Simulation summary

| formula | system | method | shortest bond length from Cr to the ligand's phosphoryl O [Å] | longest bond length from Cr to the ligand's phosphoryl O [Å] | shortest chromium–water bond length [Å] | Cr–H2O bond length (max) [Å] |
|---|---|---|---|---|---|---|
| [Cr(H₂PO₄)₂(H₂O)₄]+ in water | octahedral, quartet, ligand bound by 2 phosphoryl O, protonated at phosphoryl O ×4; ligand, in any protonation state: phosphate | B3LYP-D4/C-PCM with no outer waters | 1.934 | 1.945 | 2.020 | 2.030 |